[HSE06-D3(BJ) on r2SCAN+rVV10 geometries] one Si atom on free-standing monolayer h-BN with a vacancy cluster of one N and its three nearest neighbours, atom at the site where it lands (remark: bonds of the sheet break open): max. antiparallel local moment (PAW sphere, absolute value) = 0.61 μB, m_max in the PAW sphere = 0.61 μB, calculated Eg at Γ (68-atom periodic sheet) = 2.19 eV